Simulation summary

Crystal & Space group & Case & Method & Remark & ΔE$_f$ [eV] \\
\hline
AuCuSn$_2$ & P-6m2 & neutral V$_{\mathrm{Au}}$ center, 32-atom cell, from the pure elements & PBEsol & doubtful: it includes the strain energy of another functional's geometry & 1.2 \\
NbSiC$_2$ & P6$_3$mc & neutral H$_{\mathrm{i}}$ center, 32-atom cell, from the pure elements & PBE & - & -0.1 \\
Hf$_2$TiSe$_6$ & C2/m & neutral Se$_{\mathrm{i}}$ center, 27-atom cell, from the pure elements & rev-vdW-DF2 & - & 1.6 \\
TaWSe$_4$ & P-6m2 & neutral V$_{\mathrm{Se}}$ center (next to 3 Ta), 24-atom cell, from the pure elements & LDA & doubtful: it includes the strain energy of another functional's geometry & 3.2 \\
InGaPSb & P3m1 & neutral Sb$_{\mathrm{P}}$ center, under -2.4% of biaxial strain in the (0001) plane (on the ordered crystal's own axes), 36-atom cell, from the pure elements & LDA & doubtful: it includes the strain energy of another functional's geometry & 0.2 \\
Hf$_3$ZrO$_8$ & I-42m & neutral Zr$_{\mathrm{Hf}}$ center (site 2 of 2), 24-atom cell, from the pure elements & PBEsol & doubtful & 0.3 \\
Ag$_{11}$CuSn$_4$ & Fmm2 & neutral V$_{\mathrm{Ag}}$ center (site 4 of 5), 32-atom cell, from the pure elements & r2SCAN & - & 0.3 \\
willemite-II Si$_3$N$_4$ & - & neutral V$_{\mathrm{N}}$ center, 28-atom cell, Si-rich & PBE+D2 & - & 3.5 \\
W$_2$SSe$_3$ & P-1 & neutral V$_{\mathrm{Se}}$ center (site 3 of 3), 24-atom cell, from the pure elements & optB88-vdW & doubtful: it includes the strain energy of another functional's geometry & 2.7 \\
YScAlN$_3$ & P3m1 & neutral Y$_{\mathrm{Sc}}$ center, 24-atom cell, from the pure elements & MACE-MPA-0+D3(BJ) (machine-learned potential) & - & 1.0 \\
InGaAs2 & Pm & neutral As interstitial, 32-atom cell, from the pure elements & PBEsol & - & 2.3 \\
GeSn3 & P2/m & neutral Ge-on-Sn antisite (next to 2 Ge and 2 Sn), 32-atom cell, Sn-rich & r2SCAN & doubtful: it includes the strain energy of another functional's geometry & -0.1 \\
Sc3In4GaBAl3N12 & P3 & neutral N vacancy (site 1 of 8), 24-atom cell, from the pure elements & r²SCAN+rVV10 & - & 4.3 \\
MgCdZnO$_3$ & P2$_1$/m & neutral Zn$_{\mathrm{Mg}}$ center, 24-atom cell, from the pure elements & SevenNet-l3i5+D3(BJ) (machine-learned potential) & - & 2.9 \\
LaYGeO$_5$ & Pc & neutral H$_{\mathrm{i}}$ center, 32-atom cell, from the pure elements & SCAN & doubtful: it includes the strain energy of another functional's geometry & 1.9 \\
ScInN$_2$ & P3m1 & neutral V$_{\mathrm{Sc}}$ center (site 2 of 3), 36-atom cell, from the pure elements & MACE-MPA-0 (machine-learned potential) & - & 6.0 \\
8H-ZnS & - & neutral V$_{\mathrm{S}}$ center (site 3 of 4), 48-atom cell, S-rich & PBEsol & - & 3.6 \\
GaAl$_5$Sb$_6$ & P3m1 & neutral Li$_{\mathrm{i}}$ center, 36-atom cell, from the pure elements & SCAN & doubtful: it includes the strain energy of another functional's geometry & 0.3 \\
Ru$_4$GeSi$_3$ & R3 & neutral V$_{\mathrm{Ru}}$ center (next to 1 Ge, 6 Ru and 6 Si), 32-atom cell, from the pure elements & PET-MAD-S 1.6 (machine-learned potential) & - & 1.7 \\
Li$_5$TiP$_3$ & P-1 & neutral V$_{\mathrm{Ti}}$ center, 36-atom cell, from the pure elements & PBEsol & - & 5.9 \\
Al3PAsSb & P3m1 & neutral Al vacancy (next to 3 As and 1 Sb), 24-atom cell, from the pure elements & PBEsol & - & 2.9 \\
Na$_5$Cl$_4$Br & R-3m & neutral H$_{\mathrm{i}}$ center, 30-atom cell, from the pure elements & PBEsol & - & 2.3 \\
HfZrSi2O8 & I-4m2 & neutral Si vacancy (site 1 of 2), 36-atom cell, from the pure elements & r²SCAN+rVV10 & doubtful: it includes the strain energy of another functional's geometry & 15.9 \\
Ge$_2$Si & C2/m & neutral V$_{\mathrm{Si}}$ center (next to 2 Ge and 2 Si), 36-atom cell, Si-rich & PET-OMat-S (machine-learned potential) & - & 2.4 \\
Mo3S4Te2 & - & neutral Mo vacancy (next to 3 S and 3 Te) in a sheet, 27-atom cell, from the pure elements & SevenNet-l3i5 (machine-learned potential) & - & 2.9 \\
Nb$_2$C & P-3m1 & neutral V$_{\mathrm{Nb}}$ center, under -1% of biaxial strain in the (0001) plane, 27-atom cell, Nb-rich & r2SCAN & - & 4.9 \\
BaTiO$_3$ & Amm2 & neutral V$_{\mathrm{Ti}}$ center, 30-atom cell, from the pure elements & SevenNet-0 (machine-learned potential) & - & 13.4 \\
Co4GeSi3 & R3 & neutral Co-on-Ge antisite, 32-atom cell, from the pure elements & TPSS & doubtful: it includes the strain energy of another functional's geometry & 1.2 \\
CuH2AsO4 & Pna21 & neutral O vacancy (site 1 of 4), 32-atom cell, from the pure elements & r²SCAN+D4 & doubtful: it includes the strain energy of another functional's geometry & 1.6 \\
In$_2$SeS & R3m & neutral Se$_{\mathrm{i}}$ center, 28-atom cell, from the pure elements & PBE+D3 & doubtful: it includes the strain energy of another functional's geometry & 1.5 \\
Sc3InN4 & C2/m & neutral Sc vacancy (site 2 of 4), 32-atom cell, from the pure elements & PBE & - & 8.9 \\
ZnSiN$_2$ & R3m & neutral Zn$_{\mathrm{Si}}$ center, under -1.2% of biaxial strain in the (0001) plane (on the ordered crystal's own axes), 28-atom cell, from the pure elements & PBE & doubtful: it includes the strain energy of another functional's geometry & 1.8 \\